{"compound": "Al4As2PSb", "space_group": "Pm, monoclinic", "method": "PBEsol", "mean distance from P to its 4 nearest neighbours [Å]": 2.407, "mean distance from Sb to its 4 nearest neighbours [Å]": 2.619}
{"compound": "In2Ga2AlAs4P", "space_group": "Cm", "method": "PBEsol", "mean distance from P to its 4 nearest neighbours [Å]": 2.439, "mean distance from As to its 4 nearest neighbours [Å]": 2.527}
{"compound": "Al6PSb5", "space_group": "Cm, monoclinic", "method": "PBE", "mean distance from P to its 4 nearest neighbours [Å]": 2.441, "mean distance from Sb to its 4 nearest neighbours [Å]": 2.688}
{"compound": "Al4AsP3", "space_group": "Pm, monoclinic", "method": "PBE", "mean distance from P to its 4 nearest neighbours [Å]": 2.384, "mean distance from As to its 4 nearest neighbours [Å]": 2.442}
{"compound": "In3GaSbP3", "space_group": "Amm2", "method": "PBEsol", "mean distance from P to its 4 nearest neighbours [Å]": 2.533}
{"compound": "Al4As5Ga4N2P", "space_group": "Cm, monoclinic", "method": "PBE", "mean distance from P to its 4 nearest neighbours [Å]": 2.459, "mean distance from As to its 4 nearest neighbours [Å]": 2.455}